| formula | case | method | E_surf [J/m^2] |
|---|---|---|---|
| NbO-type WN | (310) surface plane | r2SCAN | 2.58 |